Calculated properties

[DFT (PBEsol)] Rb3TlLa2In2O8 in C2/m, monoclinic: average volume per atom = 17.3 Å^3/atom